DFT results

Pt2B in P63/mmc by r2SCAN meta-GGA → density of states within about 0.2 eV of the Fermi level 0.541 states/eV per atom, Drude plasma energy (mean over directions) 5.993 eV, Drude plasma energy (in the basal plane) 6.134 eV, Drude plasma energy (along c) 5.702 eV, resistivity times mean free path, ρλ (mean over directions) 8.454 10⁻¹⁶ Ω m², resistivity times mean free path, ρλ (in the basal plane) 7.899 10⁻¹⁶ Ω m²
Ti2Pt in I4/mmm by MACE-MPA-0 (machine-learned potential) → volume 15.9 Å³/atom
gadolinium sodium indium sulfide Gd3Na2InS6 in C2/m by HSE06 hybrid DFT → volume 24.7 Å³/atom
TaPd2 intermetallic in Immm by optPBE-vdW → density of states within about 0.2 eV of the Fermi level 0.604 states/eV per atom, mean Fermi velocity 5.057 10⁵ m/s, Drude plasma energy (mean over directions) 5.273 eV, resistivity times mean free path, ρλ (mean over directions) 9.904 10⁻¹⁶ Ω m²
Al3AsNP in P3m1 by MACE-MPA-0 (machine-learned potential) → volume 17.7 Å³/atom
TaNbWMo intermetallic in I4/mmm by r2SCAN meta-GGA (remark: without LO-TO splitting) → top optical phonon 248 cm-1
hafnium iridium germanide HfIrGe in P-6m2 by r2SCAN meta-GGA → density of states within about 0.2 eV of the Fermi level 0.608 states/eV per atom, mean Fermi velocity 4.415 10⁵ m/s, Drude plasma energy (mean over directions) 4.977 eV, Drude plasma energy (along c) 5.959 eV, resistivity times mean free path, ρλ (mean over directions) 10.45 10⁻¹⁶ Ω m², resistivity times mean free path, ρλ (in the basal plane) 13.99 10⁻¹⁶ Ω m²
DyTi2Co2 intermetallic in I4/mmm, +1.5% [100] uniaxial strain, lateral dimensions fixed by DFT (PBEsol) → mean distance to the nearest neighbour 2.499 Å, shortest distance from Co to its first shell of neighbours 2.258 Å, longest distance from Co to its first shell of neighbours 2.438 Å
potassium copper sulfide KCuS in Pnma by DFT (PBEsol) → volume 28.7 Å³/atom
Hf2TiSe4S2 in C2/m by MACE-MPA-0+D3(BJ) (machine-learned potential) → volume 22.1 Å³/atom
LaAg2Al2 intermetallic in I4/mmm, -1.5% equibiaxial strain in (110) by SCAN+rVV10 → volume 20.7 Å³/atom
CaMgPd2Zn in I-4m2 by PET-MAD-S 1.6 (machine-learned potential) → shear modulus (Hill average) 23.23 GPa, Young's modulus (Hill average) 62.78 GPa, elastic constant C11 83.69 GPa, elastic constant C12 54.63 GPa, elastic constant C13 62.70 GPa, elastic constant C33 124.4 GPa
SrSi2 in P63mc by r2SCAN meta-GGA (remark: doubtful) → phonon-limited resistivity at 300 K 31.1 μΩ cm
LaMoNAs in P4/nmm, on the lattice of LaRuNAs by DFT (PBEsol) → density of states within about 0.2 eV of the Fermi level 0.600 states/eV per atom
K2NaBi in P63/mmc, -3% biaxial strain in the (0001) plane, other dimensions held by DFT (PBEsol) (remark: without LO-TO splitting) → top optical phonon 166 cm-1
InGa5As3Sb3 in P3m1 by DFT (PBEsol) → shear modulus (Hill average) 32.41 GPa, Young's modulus (Hill average) 81.63 GPa, elastic constant C11 105.5 GPa, elastic constant C12 34.71 GPa, elastic constant C13 28.51 GPa, elastic constant C33 114.7 GPa